DFT results

[DD-RSH-CAM] ordered Sn0.5Ge0.5O [P4/nmm, tetragonal], In(Sn), sublattice concentration 1/8 (remark: doubtful): calculated largest energy gap near the Fermi level = 0.449 eV
[r2SCAN+D4] Zn3PBrI2 [Pm, monoclinic]: calculated largest energy gap near the Fermi level = 2.216 eV, calculated highest occupied to lowest unoccupied eigenvalue gap = 2.216 eV